We ran DD-RSH-CAM on rhombohedral ordered Mg$_{0.5}$Hg$_{0.5}$O (space group R-3m, no. 166) ([1-100] axis strained by +2%, remaining dimensions unchanged) and found that its theoretical minimum direct band gap is 4.676 eV.

We ran PBEsol on monoclinic Ta2WCN2 (space group Pm) and found that its electrical resistivity at 300 K is 16.1 uOhm cm.

We ran MACE-MPA-0 (machine-learned potential) on tetragonal lanthanum iron carbide (LaFe$_2$C$_2$) (space group I4/mmm, no. 139) (under biaxial strain of +1.5% in the (001) plane) and found that its volume is 12.6 Å^3/atom.

We ran PBEsol on tetragonal Fe$_6$SbSi (space group P4/mmm, no. 123) and found that its total magnetic moment per atom is 1.29 μ_B/atom.

We ran revPBE0 on triclinic Na$_2$La$_4$Ta$_2$S$_{11}$O (space group P1, no. 1) (4.5 GPa) and found that its theoretical band gap is 2.86 eV.

When monoclinic Cd$_5$ZnSeS$_3$Te$_2$ (space group Cm, no. 8) is calculated with rev-vdW-DF2, the theoretical band gap is 0.31 eV.

When tetragonal ScRhPt2 (space group P4/mmm) is calculated with r2SCAN+rVV10, the theoretical band gap is 0.00 eV.

When rhombohedral tricalcium silicate (space group R3m, no. 160) (under uniaxial strain of +0.5% in the [0001] direction) is calculated with MS2, the theoretical minimum direct band gap is 3.505 eV.

We ran PBEsol on rhombohedral Ca-Rh-Mg compound Ca$_2$Rh$_3$Mg (space group R-3m, no. 166) and found that its volume is 18.2 Å^3/atom.

We ran PBEsol on cubic Ti-Cu compound Ti$_3$Cu (space group Pm-3n, no. 223) and found that its compression modulus is 133 GPa.

We ran HSE06+BSE on rhombohedral SrAlInSnO$_6$ (space group R3, no. 146) (under biaxial strain of +1% in the (11-20) plane) and found that its refractive index at 589 nm including excitonic effects is 1.951.

We ran r2SCAN on rhombohedral Nb-W compound Nb$_2$W$_5$ (space group R-3m, no. 166) (under biaxial strain of +0.5% in the (0001) plane) and found that its density of states within about 0.2 eV of the Fermi energy is 0.371 states/eV per atom, its strain energy E$_s$ is 0.994 meV/atom and its average in-plane stress (σ$_{xx}$ + σ$_{yy}$)/2 (tensile > 0) is 2.072 GPa.

We ran r2SCANh on tetragonal ordered Ge$_{0.25}$Si$_{0.75}$ (space group P-4m2, no. 115) ([100] axis strained by +2.4%, remaining dimensions unchanged) and found that its theoretical minimum direct band gap is 1.052 eV.

We ran PBEsol on orthorhombic Ta-Mo-Co compound TaMoCo$_2$ (space group Cmmm, no. 65) and found that its volume is 13.1 Å^3/atom.

When orthorhombic La-Zn-In-Ga compound LaZnInGa$_2$ (space group Imm2, no. 44) is calculated with r2SCAN+SOC, the density of states within about 0.2 eV of the Fermi energy is 0.234 states/eV per atom.

When InGaAl2N4 (space group I-4) is calculated with r2SCAN (remark: without LO-TO splitting), the highest optical phonon frequency at Γ is 724 1/cm.